First-principles data

With HSE06, we obtain for a neutral missing bismuth atom in BiNa2Cs (R-3m, no. 166) (32-atom cell) (remark: doubtful: a hybrid seldom loses a moment, so this one has probably kept a false state from its start) a theoretical largest spacing between adjacent energy levels near the Fermi level of 0.286 eV, a theoretical energy gap between occupied and unoccupied states of 0.000 eV, a M_tot per cell of 0.001 Bohr magnetons and a largest single-site spin moment (m_max) of 0.000 Bohr magnetons.
With HSE06, we obtain for a (1 0 0)-oriented sodium tetrathiotantalate surface (I-42m, no. 121) (6.2 Å film) an electron affinity χ of 2.45 eV.